Computed values

LDA gives B1 tin monocarbide (remark: doubtful: it includes the strain energy of another functional's geometry) an energy relative to the Imm2 phase of 196.1 meV/atom.
LDA (VWN) gives Ca3ZnO4 (R-3m) (remark: doubtful: it includes the strain energy of another functional's geometry) an energy relative to the Imm2 phase of -103.2 meV/atom.
rSCAN gives 2H-SiGe an energy relative to the Imm2 phase of 23.40 meV/atom.
PBEsol predicts that ZnSiO3 (zinc metasilicate) (Imm2) (starting from the monoclinic Cm structure) has an energy relative to the Imm2 phase of 0.020 meV/atom.